Computed values

Formula & Space group & Case & Method & Remark & Result & expt. \\
\hline
InAlB2P4 & Pmm2 & at 5 GPa & LDA & without LO-TO splitting & highest optical phonon frequency at Γ 685 cm-1 & - \\
CaGeIn$_4$O$_8$ & R3m & - & HSE06 & - & calculated electronic band gap 1.92 eV & - \\
Ag$_2$CdO$_4$ & I4$_1$/a & - & LDA & - & cell volume per atom 12.0 Å³ per atom & - \\
AlP & P42/mnm & -3% biaxial strain in the (100) plane & r2SCAN & without LO-TO splitting & highest optical phonon frequency at Γ 482 cm-1 & - \\
MgZn3Se4 & P-43m & - & r2SCAN & - & density 4.722 g cm⁻³; avg. NN distance r$_{NN}$ 2.474 Å; lattice constant a 5.735 Å; mean interatomic distance between zinc and its 4 nearest neighbouring atoms 2.464 Å; mean interatomic distance between magnesium and its 4 nearest neighbouring atoms 2.543 Å & - \\
Cu2SnTe3 & Imm2 & +3% biaxial strain in the (010) plane & HSE12s & - & cell volume per atom 30.4 Å³ per atom & - \\
A15 Cr$_3$Si & - & -3% (111) biaxial strain & HSE06 & - & calculated electronic band gap 0.00 eV & unstrained Cr3Si (A15, Pm-3n): band gap 0 eV (metallic, no gap) \\
SrCaSn$_2$Te$_2$S$_2$ & P2/m & - & PET-OMat-S (machine-learned potential) & - & G$_{Hill}$ 24.26 GPa; polycrystalline Young's modulus (Hill) 61.09 GPa; highest zone-center phonon frequency of the computed cell 211.6 cm-1; Poisson's ratio (Hill) 0.259; longitudinal wave velocity of the polycrystalline aggregate 4.015 km s⁻¹; aggregate shear-wave velocity V$_S$ 2.289 km s⁻¹ & - \\